First-principles data

1. O-deficient, B-doped monoclinic HfO2 (P21/c), 12.5% of cation sites holding B and 3.12% of O sites empty for charge neutrality, fully relaxed, single Hf28B4O62 SQS: HSE06 on r²SCAN+rVV10 geometries (remark: not checked against measurements) highest occupied level relative to that of the polar Pca2_1 phase, aligned at the anions -0.25 eV, lowest unoccupied level relative to that of the polar Pca21 phase, aligned at the anions -0.10 eV
2. In,Ta co-doped antipolar orthorhombic Pbca HfO2 with 6.25% In and 6.25% Ta on the cation sites, fully relaxed, single Hf28In2Ta2O64 SQS: HSE06 on r²SCAN+rVV10 geometries (remark: not checked against measurements) highest occupied level relative to that of the polar Pca2_1 phase, aligned at the anions -0.11 eV, lowest unoccupied level relative to that of the polar Pca21 phase, aligned at the anions -0.09 eV
3. monoclinic (P21/c) Hf0.5Zr0.5O2 with Ba on 3.12% of the cation sites and compensating vacancies on 1.56% of the O sites, stress-free, one quasi-random Zr16Hf15BaO63 cell: HSE06 on r²SCAN+rVV10 geometries (remark: not checked against measurements) highest occupied level relative to that of the polar Pca2_1 phase, aligned at the anions 0.05 eV, lowest unoccupied level relative to that of the polar Pca21 phase, aligned at the anions 0.01 eV
4. ZrO2:Y,Ti (antipolar Pbca, Y = 12.5% of cations, Ti = 6.25% of cations, compensating V_O = 3.12% of O sites), fully relaxed, single Zr26Y4Ti2O62 SQS: HSE06 on r²SCAN+rVV10 geometries (remark: not checked against measurements; the polar phase is strongly distorted) highest occupied level relative to that of the polar Pca2_1 phase, aligned at the anions -0.09 eV, lowest unoccupied level relative to that of the polar Pca21 phase, aligned at the anions -0.18 eV